Calculated properties

trigonal CdHgZnSe3 (P3m1) / DFT (LDA) / shear modulus (Hill average) 13.64 GPa / Young's modulus (Hill average) 38.30 GPa / elastic constant C11 88.87 GPa / elastic constant C12 57.34 GPa / elastic constant C13 51.78 GPa / elastic constant C33 99.23 GPa
rhombohedral Ca2PbBiO6 (R3) / DFT-PBEsol / volume 14.5 Å³ per atom
monoclinic In4AlN5 (Cm) / hybrid DFT (HSE06) / theoretical band gap 1.16 eV
PbO2 (Pnma), +1.5% biaxial strain in the (010) plane / DFT (r2SCAN) / longest distance from Pb to its first shell of neighbours 2.340 Å / strain normal to the (010) plane -1.095 %
Pr2Hf2O5S2 (I4/mmm), on the lattice of Pr2Ti2O5S2 / hybrid DFT (HSE06) / net magnetic moment 0.36 μB per atom
tetragonal Hf2O (P4_2/mnm) / hybrid DFT (HSE06) / theoretical band gap 0.00 eV
rhombohedral SrB2S4 (R-3), +1% isotropic strain within the (0001) plane / DFT (r2SCAN) / mean electron effective mass 1.37 electron masses
Cu2HgTiSe2Te2 (C2) / hybrid DFT (HSE06) / theoretical band gap 0.78 eV
SrMoFeP2 (I-4m2), spins 120° spiral / DFT-PBEsol / net magnetic moment 0.00 μB per atom
trigonal MgZn3S3Te (P3m1) / PET-OMat-S (machine-learned potential) / volume 23.2 Å³ per atom
FeSbO4 (I41md) / CHGNet 0.3.0 (machine-learned potential) / volume 11.5 Å³ per atom
trigonal In3NP2 (P3m1) / DFT-PBEsol / elastic constant C44 28.05 GPa / Poisson's ratio (Hill average) 0.323 / Vickers hardness (empirical estimate) 4.686 GPa / longitudinal speed of sound in a polycrystal 4.725 km/s / transverse speed of sound in a polycrystal 2.417 km/s / elastic Debye temperature 288.1 K